compound; symmetry; system; functional; remark; result
SrLaAgZn; No. 6; -; r²SCAN; -; density of states within about 0.4 eV of the Fermi level 0.885 states/eV per atom
Ti2Pt3S3Se7; No. 156; shear strain of +3.6% between the [11-20] and [1-100] directions; GFN1-xTB (tight binding); -; density of states within about 0.4 eV of the Fermi level 0.857 states/eV per atom
Fe7Pd9; I4/mmm; -; HISS; not the ground state; "density of states within about 0.4 eV of the Fermi level 0.180 states/eV per atom; spin polarisation near the Fermi level 7.67 %; largest spin moment on one atom 3.717 μB"
Ta6CrMo5; No. 71; ε_biax = -1.5% in the (010) plane; r²SCAN; -; "density of states within about 0.4 eV of the Fermi level 0.768 states/eV per atom; energy relative to the unstrained cell 9.038 meV/atom; mean in-plane stress, positive in tension -6.266 GPa"